* CdInAlSe4 [I-4]: r²SCANh, of the electrons alone, at long wavelengths optical anisotropy Δn 0.006, optical refractive index 2.388
* Fe3Co4Ga [P-4m2]: r2SCAN meta-GGA bulk modulus 181 GPa
* Ba2S3 [I4_1md]: r²SCAN+rVV10 ρ 4.33 g/cm3, energy relative to competing phases 40 meV atom⁻¹, E_coh per atom 4.68 eV per atom [expt.: density = 4.13 g/cm³ (single crystal, X-ray density, X-ray diffraction)]
* Er2Cu9Ti12O36 [P-3]: r²SCAN+U shear modulus 116 GPa, elastic modulus 298 GPa